According to HSE06, Zr substituting for W (site 2 of 3) in W3MoCrN5 (P3m1) (1 in 12) (remark: doubtful: the cells may differ in a second way, such as a distortion that only some of them made, so their differences needn't come from the stated change) has a substitution energy of -4.37 eV.

According to PBEsol, a Ga-for-In substitution ($\mathrm{Ga_{In}}$) in hexagonal InAu$_{2}$Ca (No. 194) (1 in 8) has a density of states within about 0.4 eV of the Fermi level of 0.385 states/eV per atom.

At the r2SCAN+rVV10 level, a P-for-Ge substitution ($\mathrm{P_{Ge}}$) in monoclinic yttrium oxyorthogermanate (No. 15) (1 in 4) shows a substitution energy of 0.33 eV.

At the HSE03+SOC level, tetragonal SnAuMg$_{2}$ (No. 123) shows a calculated band gap of 0.00 eV.

At the HSE06 level, the (010) surface of orthorhombic Nb$_{2}$ScB$_{4}$ (No. 71) (5.0 Å film) (remark: doubtful: it includes the strain energy of another functional's geometry) shows a surface energy of 4.05 J/m².

At the PBEsol level, monoclinic NiPd$_{2}$SiGe$_{3}$ (No. 8) shows a density of states within about 0.4 eV of the Fermi level of 0.386 states/eV per atom and an energy of mixing from Pd2NiGe4 and Pd2NiSi4 in the R-3m structure of 6.371 meV/atom.

At the LDA level, the (11-20) surface of V4AlC2P (P-6m2) (4.4 Å film) shows a work function of 4.69 eV.

According to r2SCAN, neutral interstitial Cu ($\mathrm{Cu_{i}}$) in tetragonal MnCu$_{4}$Se$_{4}$ (No. 121) (36-atom cell, from the pure elements) has a formation energy of 0.26 eV.

According to LDA, rhombohedral PdBaGe$_{2}$ (No. 166) (remark: doubtful: it includes the strain energy of another functional's geometry) has a formation energy of -0.69 eV per atom.

At the PET-OMat-S (machine-learned potential) level, the (311) surface of L12 GaFe$_{3}$ (No. 221) (5.4 Å film) shows a surface energy of 2.15 J/m².

According to r2SCAN, the (100) surface of monoclinic Ni$_{8}$PtCo$_{4}$ (No. 12) (11.7 Å film) has a mean distance to the nearest neighbour of 2.422 Å, a distance between the film's outermost nuclei of 11.15 Å and a shortest distance between two atoms of 2.351 Å.

At the HISS+SOC level, the (010) surface of orthorhombic magnesium ditelluride (No. 58) (10.6 Å film) shows a calculated smallest direct gap of 1.645 eV.

At the r2SCAN level, the (101) surface of Fe2Al (I4/mmm) (13.6 Å film) shows a surface energy of 2.31 J/m².

According to PBEsol, a (101) film of CoCaSb$_{2}$ (about 8 Å thick (on the ordered crystal's own axes)) has a work function of 4.22 eV.

According to r2SCAN+rVV10, a Fe-for-Ni substitution ($\mathrm{Fe_{Ni}}$) in cubic Ga$_{7}$Ni$_{3}$ (No. 229) (1 in 12) has a substitution energy of 1.74 eV.

According to r2SCAN, S substituting for O (site 2 of 3) in Sr2Cu3O5 (Cmmm) (1 in 20) has a density of states within about 0.4 eV of the Fermi level of 0.255 states/eV per atom.

According to HSE06, the (110) surface of MnRuCoGa (F-43m) (6.1 Å film) has a density of states within about 0.2 eV of the Fermi level of 0.297 states/eV per atom, a spin polarisation near the Fermi level of 8.90 % and a largest spin moment on one atom of 4.134 μB.

At the r2SCAN+rVV10 level, the (110) surface of IrNi3CuAl5 (P4mm) (8.2 Å film) shows a surface energy of 1.93 J/m².

According to r2SCAN+rVV10, In substituting for Zn in Au7Zn (Fm-3m) (1 in 4) has a substitution energy of -0.13 eV.

At the r2SCAN level, the (100) surface of Zr3CoBi (P21/m) (13.5 Å film) shows a calculated band gap of 0.00 eV.

At the PET-OMat-S (machine-learned potential) level, monoclinic InZnIr$_{4}$Sc$_{8}$ (No. 12) shows a shear modulus (Hill average) of 33.82 GPa, a Young's modulus (Hill average) of 91.76 GPa, a highest zone-centre vibration of the computed cell of 283.0 cm⁻¹, an energy of mixing from Sc4Ir2In and Sc4Ir2Zn in the R-3m structure of 5.906 meV/atom, a Poisson's ratio (Hill average) of 0.356 and a longitudinal speed of sound in a polycrystal of 4.396 km/s.

According to PBEsol, N substituting for O (site 1 of 4) in K2PbO2 (P-1) (1 in 16) has a net spin moment of the cell of 1 μB and a largest spin moment on one atom of 0.693 μB.

According to HSE06, a Se-for-Cl substitution ($\mathrm{Se_{Cl}}$) (4-fold site) in tetragonal rubidium silver bismuth chloride (No. 87) (1 in 18) (remark: doubtful: it includes the strain energy of another functional's geometry) has a substitution energy of 2.76 eV.

At the PBEsol level, the (001) surface of orthorhombic LuGdO$_{3}$ (No. 62) (8.4 Å film) shows an ionization potential of 5.43 eV.

According to PET-OMat-S (machine-learned potential), tetragonal copper aluminum ditelluride (No. 122) has a bulk modulus of 50 GPa.

According to HSE06, the (010) surface of monoclinic Cs$_{2}$GeSeTe (No. 11) (8.8 Å film) has a calculated smallest direct gap of 1.550 eV.

According to SOGGA, the (100) surface of tetragonal RuNiLaGe$_{2}$ (No. 119) (6.1 Å film) has a work function of 3.66 eV.

According to r2SCAN, a neutral Pt-on-Cu antisite defect ($\mathrm{Pt_{Cu}}$) (site 2 of 3) in orthorhombic Cu$_{5}$AuPt$_{6}$ (No. 71) (36-atom cell, from the pure elements) has a formation energy of 0.24 eV.

According to r2SCAN+SOC, a Hf-for-Ta substitution ($\mathrm{Hf_{Ta}}$) in tetragonal CuIr$_{2}$Ta (No. 123) (1 in 8) has a density of states within about 0.4 eV of the Fermi level of 0.281 states/eV per atom.

According to HSE06, the (11$\bar{2}$0) surface of hexagonal Zr$_{2}$Hf (No. 191) (9.9 Å film) has a density of states within about 0.2 eV of the Fermi level of 1.029 states/eV per atom.

According to PBEsol, a neutral Nb-on-Ta antisite (next to 12 Co, 3 Ta and 1 W) in Ta2NbWCo8 (P3m1) (36-atom cell) has a density of states within about 0.4 eV of the Fermi level of 1.473 states/eV per atom, a net spin moment of the cell of 0.001 μB and a largest spin moment on one atom of 0.000 μB.

At the HSEsol level, rhombohedral TlLuS$_{2}$ (No. 166) shows a calculated smallest direct gap of 3.039 eV.